Simulation summary

formula  system  method  remark  ⁶⁷Zn quadrupole coupling constant (C_Q) [MHz]
amorphous InGaZnO4 quenched at 270 K/ps  Zn atom (bonded to 4 O at 1.91 to 2.12 Å), defect-free, quenched sample 1  LAK on r²SCAN geometries  such values missed their lab check; a learned potential made the glass  -20.3